r2SCAN+rVV10 run on NbS2BrCl [P-1] finished: energy of formation = -1.1 eV/atom